[transition-state theory on optB88-vdW//r2SCAN+rVV10] Cu2O(100) with 5.6×10¹⁴ cm⁻² bridging OH (copper native oxide model), reaction O-H* + TiCl4 → O-TiCl3* + HCl, 1.43 nm² cell, gas at 10 Pa (remark: r2SCAN+rVV10 missed its lab check on sticking probabilities; other bonds change too; with estimated vibrations): log10 of the back-reaction rate constant in s⁻¹ at 250 °C = 5.2
[transition-state theory on r2SCAN+rVV10] bare Mo(110), reaction SiH3(NiPr2) → SiH2(NiPr2)* + H* (SiH3(NiPr2) = (diisopropylamino)silane) at a full inhibitor layer of butanethiol (bound by BuSH → C4H9S* + ½ H2; 5.9 per nm²), less one molecule per cell,, 1.54 nm² cell, gas at 10 Pa (remark: not checked against measurements; from a constrained structure, not a true saddle; other bonds change too; the top may be a constrained point on the way into the layer; with estimated vibrations): log10 of the back-reaction rate constant in s⁻¹ at 250 °C = -2.4
[transition-state theory on r2SCAN+rVV10] Ru(0001) (clean surface), reaction Ti(NMe2)4 → C8H23N4Ti* + H* (by C-H scission; Ti(NMe2)4 = tetrakis(dimethylamido)titanium) at a full inhibitor layer of acetic acid (bound by AcOH → C2H3O2* + ½ H2; 7.6 per nm²), less one molecule per cell,, 1.57 nm² cell, gas at 10 Pa (remark: not checked against measurements; a product has no bond to the surface, and might desorb; with estimated vibrations): log10 of the back-reaction rate constant in s⁻¹ at 250 °C = 8.3
[transition-state theory on optB88-vdW//r2SCAN+rVV10] amorphous HfO2 with 6.7 OH per nm², reaction O-H* + Hf(NMe2)4 → O-Hf(NMe2)3* + HNMe2 (Hf(NMe2)4 = tetrakis(dimethylamido)hafnium) at a full inhibitor layer of trichloro(propyl)silane (bound by Si(nPr)Cl3 + H* → SiC3H7Cl2* + HCl; 2.5 per nm²), 1.19 nm² cell, gas at 10 Pa (remark: not checked against measurements; a higher saddle may lie on the way; a surface atom is drawn up, over an unknown barrier; an unconfirmed saddle; one patch of a glass that a learned potential made; other bonds change too; with estimated vibrations): log10 of the back-reaction rate constant in s⁻¹ at 250 °C = -0.1
[transition-state theory on r2SCAN+rVV10] amorphous SiO2 with 4.1 OH/nm², reaction O-H* + Hf(MeCp)2Me(OMe) → O-Hf(MeCp)2Me* + MeOH (Hf(MeCp)2Me(OMe) = methoxo(methyl)bis(methylcyclopentadienyl)hafnium) at a full inhibitor layer of trimethoxy(propyl)silane (bound by Si(nPr)(OMe)3 + H* → SiC5H13O2* + CH4O; 2.8 per nm²), less one molecule per cell,, 1.45 nm² cell, gas at 10 Pa (remark: not checked against measurements; a spectator ligand has slipped on or left its metal; one patch of a glass that a learned potential made; the slab has a lower form; with estimated vibrations): log10 of the back-reaction rate constant in s⁻¹ at 250 °C = 11.0
[transition-state theory on HSE06-D3(BJ)//r2SCAN+rVV10] amorphous Si3N4 film surface with NH2 and NH site densities of 4.3 and 4.3 nm⁻², respectively, reaction N-H* + MoO2Cl2 → N-MoO2Cl* + HCl at a full inhibitor layer of benzenethiol (bound by PhSH + NH2* → C6H5S* + NH3; 3.4 per nm²), less one molecule per cell,, 1.16 nm² cell, gas at 10 Pa (remark: not checked against measurements; its edge-sharing tetrahedra may be unusually reactive; one patch of a glass that a learned potential made; other bonds change too; the slab has a lower form; with estimated vibrations): log10 of the back-reaction rate constant in s⁻¹ at 400 °C = 5.6, Arrhenius activation energy for product desorption into the gas phase at 400 °C = 0.76 eV, log10(k_des/s⁻¹) of the gaseous product at 400 °C = 9.4
[transition-state theory on rev-vdW-DF2//r2SCAN+rVV10] TiN(111) with θ(O) = 1 at the next N sites and θ(H) = 1/3 on top of the O, reaction O-H* + MoOCl4 → O-MoOCl3* + HCl, 0.93 nm² cell, gas at 10 Pa (remark: this method missed its lab check on sticking probabilities; a lower path may exist; with estimated vibrations): log10 of the back-reaction rate constant in s⁻¹ at 250 °C = 10.3, log10 of the reaction probability per surface collision at 250 °C = 0.0
[transition-state theory on optB88-vdW//r2SCAN+rVV10] bare Cu(111), reaction HfCp(NMe2)3 → C11H22HfN3* + H* (by C-H scission; HfCp(NMe2)3 = (cyclopentadienyl)tris(dimethylamido)hafnium) at a full inhibitor layer of hexafluoroacetylacetone (enol) (bound by Hhfac → C5HO2F6* + ½ H2; 2.7 per nm²), 1.48 nm² cell, gas at 10 Pa (remark: not checked against measurements; a product has no bond to the surface, and might desorb; an unconfirmed saddle; the inhibitors move aside, over an unknown barrier; with estimated vibrations): log10 of the back-reaction rate constant in s⁻¹ at 250 °C = 1.3
[transition-state theory on optB88-vdW//r2SCAN+rVV10] amorphous Al2O3 with 7.2 OH per nm², reaction O-H* + Si2H6 → O-SiH3* + SiH4, 1.11 nm² cell, gas at 10 Pa (remark: r2SCAN+rVV10 missed its lab check on sticking probabilities; one patch of a glass that a learned potential made; other bonds change too; the slab has a lower form): log10 of the back-reaction rate constant in s⁻¹ at 250 °C = -8.6, log10 of the reaction probability per surface collision at 250 °C = -8.1
[transition-state theory on r2SCAN+rVV10] W(110) (clean surface), reaction Mo(cht)(CO)3 → Mo(cht)(CO)2* + CO* (Mo(cht)(CO)3 = tricarbonyl(cycloheptatriene)molybdenum) at a full inhibitor layer of 3-hexyne (bound by hexyne → C6H9* + ½ H2; 3.4 per nm²), 1.48 nm² cell, gas at 10 Pa (remark: not checked against measurements; a product has no bond to the surface, and might desorb; an unconfirmed saddle; with estimated vibrations): log10 of the back-reaction rate constant in s⁻¹ at 250 °C = 11.8
[transition-state theory on HSE06-D3(BJ)//r2SCAN+rVV10] amorphous Ta2O5 with 4.7 OH/nm², reaction O-H* + HfI4 → O-HfI3* + HI, 1.27 nm² cell, gas at 10 Pa (remark: r2SCAN+rVV10 missed its lab check on sticking probabilities; one patch of a glass that a learned potential made; the slab has a lower form): log10 of the back-reaction rate constant in s⁻¹ at 250 °C = 6.2, log10 of the reaction probability per surface collision at 250 °C = 0.0
[transition-state theory on r2SCAN+rVV10] Co(0001) (clean surface), reaction MoO2Br2 → MoO2Br* + Br*, 0.84 nm² cell, gas at 10 Pa (remark: this method missed its lab check on sticking probabilities): log10 of the back-reaction rate constant in s⁻¹ at 250 °C = 9.0
[transition-state theory on optB88-vdW//r2SCAN+rVV10] wurtzite CoO(0001) with 5.7 bridging OH per nm² (a model of cobalt's native oxide), reaction OH* + aniline → NHPh* + H2O, 1.40 nm² cell, gas at 10 Pa (remark: r2SCAN+rVV10 missed its lab check on sticking probabilities; this method nearly closes the oxide's gap): log10 of the back-reaction rate constant in s⁻¹ at 250 °C = 12.9, log10 of the reaction probability per surface collision at 250 °C = -0.6
[transition-state theory on r2SCAN+rVV10] Pt(111) (clean surface), reaction MoO2Cl2 → MoO2Cl* + Cl* at a full inhibitor layer of trimethoxy(propyl)silane (bound by Si(nPr)(OMe)3 → SiC6H15O3* + ½ H2; 1.8 per nm²), less one molecule per cell,, 1.67 nm² cell, gas at 10 Pa (remark: not checked against measurements; an unconfirmed saddle; with estimated vibrations): log10 of the back-reaction rate constant in s⁻¹ at 400 °C = 11.6, log10 of the one-way (forward) rate per site in s⁻¹ at 400 °C, with no reverse reaction = 4.2
[transition-state theory on optB88-vdW//r2SCAN+rVV10] clean (001) surface of C54-type TiSi2, reaction Si(nPr)(OMe)3 → Si(nPr)(OMe)2* + OMe* (Si(nPr)(OMe)3 = trimethoxy(propyl)silane), 1.57 nm² cell, gas at 10 Pa (remark: r2SCAN+rVV10 missed its lab check on sticking probabilities; a lower, reacted state exists; other bonds change too; the slab has a lower form): log10 of the back-reaction rate constant in s⁻¹ at 250 °C = 9.8